Simulation summary

Compound; Space group; Method; Remark; Result; experimental value
Im-3m Fe(100) on P4/nmm BiOCl(001); -; r2SCAN+rVV10 with HSE06 band edges; this method failed a lab check: a barrier's change between two metals on one substrate; "barrier height ΦBn -0.414 eV; barrier height ΦBp 3.78 eV"; -
tetragonal Fe3Mn2Si; P4mm; DFT (r2SCAN); -; "shear elastic modulus 74 GPa; Young's modulus 188 GPa"; -
P-3m1 SiTe2(01-11) on Fm-3m NaBr(100); -; r2SCAN+rVV10; this method failed a lab check: work of separation; interface separation energy 0.105 J/m^2; -
Fm-3m Cu(100) on C2/m Hf2Te(001); -; r2SCAN+rVV10; -; "interface separation energy 1.86 J/m^2; shortest interatomic distance across the interface 2.65 Å; V_CPD 1.18 eV"; -
trigonal GaZn2Tb3; P-3m1; DFT (r2SCAN); -; "mass density 8.25 g/cm^3; energy above the convex hull of competing phases 15 meV per atom; Fermi-level density of states 0.88 per eV per atom"; -
Fm-3m NaCl(110)/R-3 Y6WO12(11-20) heterointerface; -; r2SCAN+rVV10 with HSE06 band edges; -; "VBO (NaCl − Y6WO12) -1.12 eV; CBO (NaCl − Y6WO12) 1.14 eV"; -
RhTa on top of a-Al2O3; -; DFT (r2SCAN); "a learned potential made the glass; this method failed a lab check: effective work function on HfO₂"; effective gate work function φm,eff 4.01 eV; -
monolayer α-In2Se3 (tetrahedral In down) supported on VS2; -; r2SCAN+rVV10 with HSE06 band edges; this method failed a lab check: a barrier's change between two contacts, against spectra; "barrier height ΦBn 1.29 eV; barrier height ΦBp 0.246 eV"; -
amorphous Ba0.8Sc0.2O1.1 on 4H-SiC; -; DFT (r2SCAN); a learned potential made the glass; "dielectric film density 4.83 g/cm^3; ion-clamped dielectric constant of the insulator 3.54"; -
Fm-3m Ag(111)/P6_3/mmc BN(0001); -; r2SCAN+rVV10 with HSE06 band edges; this method failed a lab check: a barrier's change between two metals on one substrate; "barrier height ΦBn 2.54 eV; barrier height ΦBp 2.98 eV"; -
rhombohedral LuLi2NaF6; R3; DFT (r2SCAN); -; B0 53 GPa; -
Fm-3m LiI(111)/Pnma MgB4(100) heterointerface; -; r2SCAN+rVV10 with HSE06 band edges; -; "VBO (LiI − MgB4) -2.73 eV; CBO (LiI − MgB4) 1.56 eV"; -
Fm-3m Ar(100) on P4/nmm BaHI(001); -; r2SCAN+rVV10; -; "interface separation energy 0.0839 J/m^2; shortest interatomic distance across the interface 4.03 Å; interface dipole potential -0.187 eV"; -
Pnma Co2Si(001) on P63mc AlN(11-20); -; r2SCAN+rVV10 with HSE06 band edges; this method failed a lab check: a barrier's change between two metals on one substrate; "barrier height ΦBn 2.82 eV; barrier height ΦBp 2.83 eV"; -
NiAl(110) on BaO-ended BaZrO3(001) (cubic perovskite structure); -; r2SCAN+rVV10 with HSE06 band edges; -; barrier height ΦBn 1.60 eV; -
P42/mnm TiO2(110) on Cmc21 BaZnF4(010); -; r2SCAN+rVV10; -; "interface separation energy 0.456 J/m^2; shortest interatomic distance across the interface 1.91 Å; interface dipole potential 0.686 eV"; -
Fd-3m La2Zr2O7(110)/Fm-3m CdF2(110) heterointerface; -; r2SCAN+rVV10 with HSE06 band edges; -; "VBO (La2Zr2O7 − CdF2) 1.64 eV; CBO (La2Zr2O7 − CdF2) 1.96 eV"; -
TiO2-terminated SrTiO3(001)/Fe(110) interface; -; r2SCAN+rVV10; -; interfacial separation 2.01 Å; -
cubic SiO2; I-43m; hybrid DFT (HSE06); -; theoretical E_gap 7.49 eV; SiO2 (amorphous, fused silica): band gap 9.0 eV (298 K)
P4_2/mnm MgF2(101)/I-4 InPS4(100) heterointerface; -; r2SCAN+rVV10 with HSE06 band edges; -; "VBO (MgF2 − InPS4) -2.93 eV; CBO (MgF2 − InPS4) 3.23 eV"; -
interface between a-Ta0.7P0.3O2.5 and GaN; -; dielectric-dependent PBE0; a learned potential made the glass; theoretical electronic band gap of the insulating layer 6.08 eV; -
Pm-3m YZn(110) on Fm-3m SrF2(111); -; r2SCAN+rVV10; -; "shortest interatomic distance across the interface 2.23 Å; interface dipole potential 1.22 eV"; -
Ga0.3125In0.6875As/Al0.6875In0.3125As heterojunction on a (110) In0.25Ga0.75As substrate; -; HSE06 + SOC; -; "CBO (Al0.6875In0.3125As − Ga0.3125In0.6875As) 0.808 eV; VBO (Ga0.3125In0.6875As − Al0.6875In0.3125As) 0.513 eV; theoretical band gap Eg of Ga0.3125In0.6875As 0.534 eV; theoretical band gap Eg of Al0.6875In0.3125As 1.85 eV"; -
Pm-3m BaNbO3(110) on R-3m BaGeF6(01-12); -; r2SCAN+rVV10; this method failed a lab check: work of separation; interface separation energy 1.13 J/m^2; -